The (1 1 0) surface of tetragonal Ag₃Cu (P4/mmm) (film thickness 6.0 Å) was studied in WC (remark: doubtful), where its average DOS within approximately ±0.2 eV of the Fermi level equals 0.383 states/eV per atom.
Within r²SCAN+SOC, SrCaAu2Ga2 (P-3m1) is found to have an average DOS within approximately ±0.2 eV of the Fermi level of 0.494 states/eV per atom.
The (1 1 1) surface of cubic Sc₂Ir₆B (Fm3̄m) (film thickness 9.2 Å) was studied in HSE06, where its average DOS within approximately ±0.2 eV of the Fermi level equals 0.662 states/eV per atom.
Within r2SCAN, the (0 0 1) surface of orthorhombic MoSi₂ (Pnma) (film thickness 8.4 Å) is found to have an average DOS within approximately ±0.2 eV of the Fermi level of 0.224 states/eV per atom.
Within rMS-RPBEl, the (112̄0) surface of rhombohedral AgCu (R3̄m) (film thickness 6.9 Å) (remark: doubtful) is found to have an average DOS within approximately ±0.2 eV of the Fermi level of 0.285 states/eV per atom.
The (1 1 0) surface of tetragonal Ni₄AgAl₅ (P4/mmm) (film thickness 4.1 Å) was studied in HSE06 (remark: doubtful), where its average DOS within approximately ±0.2 eV of the Fermi level equals 0.412 states/eV per atom.
tetragonal Nb₂CrRu (P4/mmm) was studied in r2SCAN, where its average DOS within approximately ±0.2 eV of the Fermi level equals 0.393 states/eV per atom and its average band velocity magnitude at EF equals 4.207 10⁵ m/s.
Within PBEsol, the (1 1 0) surface of tetragonal ScTiCu₄Al₂ (I4₁/amd) (film thickness 8.6 Å) is found to have an average DOS within approximately ±0.2 eV of the Fermi level of 0.572 states/eV per atom.
The (0 1 0) surface of orthorhombic Ti₂ZnGe₃ (Amm2) (film thickness 3.7 Å) was studied in PBEsol, where its average DOS within approximately ±0.2 eV of the Fermi level equals 0.930 states/eV per atom.
A (110) surface slab of NiAlP (~12 Å thick, indexed on the ordered crystal's axes, outermost Al replaced by Tl) was studied in HSE06, where its average DOS within approximately ±0.2 eV of the Fermi level equals 0.308 states/eV per atom.
rhombohedral V₂Mo₃ (R3̄m) was studied in r²SCAN-L, where its average DOS within approximately ±0.2 eV of the Fermi level equals 0.622 states/eV per atom.
Within MS0, monoclinic MgSn₂ (C2/m) is found to have an average DOS within approximately ±0.2 eV of the Fermi level of 0.404 states/eV per atom.
A (010) surface slab of Au₄CuGa (~11 Å thick ({001} of the parent tetragonal lattice), outermost Au replaced by Pt) was studied in SOGGA, where its average DOS within approximately ±0.2 eV of the Fermi level equals 0.376 states/eV per atom.
monoclinic IrSnS₄ (C2/m) was studied in HSE12, where its average DOS within approximately ±0.2 eV of the Fermi level equals 0.480 states/eV per atom.
Within r2SCAN, the (101) surface of RhIn2 (I4/mcm) (6.4 Å film) (remark: doubtful: the cells may differ in a second way, such as a distortion that only some of them made, so their differences needn't come from the stated change) is found to have an average DOS within approximately ±0.2 eV of the Fermi level of 0.534 states/eV per atom.
The (1 1 0) surface of cubic MgZrCo₂ (Fm3̄m) (film thickness 8.6 Å) was studied in HSE06, where its average DOS within approximately ±0.2 eV of the Fermi level equals 0.394 states/eV per atom.
Within r²SCAN+D3(BJ), the (0 1 0) surface of monoclinic Sr₆GeN₂ (C2/m) (film thickness 10.5 Å) is found to have an average DOS within approximately ±0.2 eV of the Fermi level of 0.492 states/eV per atom.
The (001) surface of PdAu4Ag4 (I4/mmm) (6.0 Å film) was studied in r2SCAN (remark: doubtful: the k-mesh, or the interpolation on it, may be too coarse), where its average DOS within approximately ±0.2 eV of the Fermi level equals 0.317 states/eV per atom.
The (100) surface of La5GaSe4 (I4/m) (4.8 Å film) was studied in HISS, where its average DOS within approximately ±0.2 eV of the Fermi level equals 0.533 states/eV per atom.
The (1 1 0) surface of tetragonal Ni₈Cu (I4/mmm) (film thickness 5.2 Å) was studied in PBEsol, where its average DOS within approximately ±0.2 eV of the Fermi level equals 1.601 states/eV per atom, its degree of spin polarisation around EF equals -73.76 % and its highest spin moment of any atom equals 0.756 Bohr magnetons.
The (1 0 0) surface of tetragonal La₂Cr₂CSi₂ (I4/mmm) (film thickness 7.9 Å) was studied in r2SCAN, where its average DOS within approximately ±0.2 eV of the Fermi level equals 0.544 states/eV per atom, its degree of spin polarisation around EF equals -9.32 % and its highest spin moment of any atom equals 2.131 Bohr magnetons.
Within PBEsol, the (1 0 0) surface of orthorhombic Ti₄FeNi (Cmmm) (film thickness 8.4 Å) is found to have an average DOS within approximately ±0.2 eV of the Fermi level of 1.084 states/eV per atom.
Within r2SCAN, the (1 0 1) surface of tetragonal Mg₄In₅Ga (P4/mmm) (film thickness 12.8 Å) (remark: doubtful: the cells may differ in a second way, such as a distortion that only some of them made, so their differences needn't come from the stated change) is found to have an average DOS within approximately ±0.2 eV of the Fermi level of 0.416 states/eV per atom.
Within LDA, the (112̄0) surface of trigonal BaInTeO₆ (P312) (film thickness 10.9 Å) is found to have an average DOS within approximately ±0.2 eV of the Fermi level of 1.184 states/eV per atom.
The (1 1 0) surface of tetragonal Mg₄Pd₅Au (P4/mmm) (film thickness 9.1 Å) was studied in mBEEF (remark: doubtful), where its average DOS within approximately ±0.2 eV of the Fermi level equals 0.360 states/eV per atom.
The (1 1 0) surface of tetragonal Hf₂Nb₂Zn (I4/mmm) (film thickness 9.4 Å) was studied in HSEsol, where its average DOS within approximately ±0.2 eV of the Fermi level equals 0.634 states/eV per atom.
The (101̄0) surface of hexagonal Co₅Al (P6̄2m) (film thickness 3.7 Å) was studied in PBEsol, where its average DOS within approximately ±0.2 eV of the Fermi level equals 1.054 states/eV per atom, its degree of spin polarisation around EF equals -60.67 % and its highest spin moment of any atom equals 1.691 Bohr magnetons.
The (0 0 1) surface of orthorhombic Mg₂LaPd (Cmcm) (film thickness 12.4 Å) was studied in HSE06, where its average DOS within approximately ±0.2 eV of the Fermi level equals 0.363 states/eV per atom.
Within LDA, the (1 0 1) surface of tetragonal Sc₂Cu₂Bi (P4/mbm) (film thickness 10.0 Å) is found to have an average DOS within approximately ±0.2 eV of the Fermi level of 0.690 states/eV per atom.
Within HSE06, the (001) surface of MoRh2 (Pnma) (16.4 Å film) is found to have an average DOS within approximately ±0.2 eV of the Fermi level of 0.476 states/eV per atom.
The (110) surface of Y5Pd4Ga (P4/mmm) (9.8 Å film) was studied in BEEF-vdW, where its average DOS within approximately ±0.2 eV of the Fermi level equals 0.661 states/eV per atom.
Within mTASK, trigonal IrCo₃Ni₂ (P3m1) is found to have an average DOS within approximately ±0.2 eV of the Fermi level of 0.699 states/eV per atom, a degree of spin polarisation around EF of -59.07 % and a highest spin moment of any atom of 2.122 Bohr magnetons.